Computed values

Task: estimate the r²SCAN+U result for Gd₂V₂O₇ in Fd3̄m, #227 (remark: has imaginary modes; without LO-TO splitting).
Answer: highest optical phonon frequency at Γ 725 cm⁻¹

Q: What does r²SCAN give for LaAlO₃ (lanthanum aluminum oxide) in Imma, #74 (remark: without LO-TO splitting)?
A: The highest optical phonon frequency at Γ is 767 cm⁻¹.

Q: What does r²SCAN give for CaPtO3 in Pnma (remark: without LO-TO splitting)?
A: The highest optical phonon frequency at Γ is 643 cm⁻¹.

Q: What does r²SCAN give for Tb(HCO2)3 in R3m (remark: without LO-TO splitting)?
A: The highest optical phonon frequency at Γ is 3065 cm⁻¹.